DFT results

According to r²SCAN, tetragonal MoN4Ti4 (space group I4/m, No. 87) has a modulus of elasticity in shear of 177 GPa and a Young modulus of 436 GPa.
According to r²SCAN, the hexagonal CSn3Zr5(21-30) surface (space group P6_3/mcm, No. 193) has a specific surface energy of 1.53 J/m2.
At the r²SCAN level, tetragonal AsLiPd6 (space group I4/mmm, No. 139) shows a formation enthalpy of -0.35 eV/atom.
At the r²SCAN level, monoclinic Al2Cu2S3Te (space group C2, No. 5) shows a formation enthalpy of -0.80 eV/atom.
At the r²SCAN level, the monoclinic Si4Zr5(1 0 0) surface (space group P2_1/c, No. 14) shows a workfunction of 4.91 eV.
At the r2SCAN, quasi-harmonic to first order level, Ti2SiN (space group P63/mmc) shows a mean linear thermal expansion coefficient at room temperature from r2SCAN of 8.5 ×10⁻⁶ K⁻¹, an average linear thermal expansion coefficient from 300 to 1000 K calculated with r2SCAN of 10.1 ×10⁻⁶ K⁻¹, an average Grüneisen parameter at room temperature (r2SCAN) of 1.73 and an isochoric temperature derivative of pressure at room temperature from r2SCAN of 4.67 MPa/K.
At the r²SCAN level, trigonal Mg4O9Sb2 (space group P-3c1, No. 165) shows a r2SCAN electronic dielectric constant of 3.35.
According to G0W0 from HSE06, monoclinic Co3F4O2 (space group P2_1/c, No. 14) (start: HSE06) has a QP energy gap Eg from HSE06-based G0W0 of 2.63 eV, a minimum spin-conserving direct band gap (HSE06+G0W0) of 2.68 eV, a CBM spin splitting ΔE_CBM (G₀W₀/HSE06) of 0.00 eV and a VBM exchange splitting ΔEex (G₀W₀/HSE06) of 0.00 eV.